Simulation summary

[DFT (PBE)] rhombohedral PdCoOSe in R3m, (11-20) surface plane, film thickness 9.5 Å: surface formation energy = 0.34 J/m^2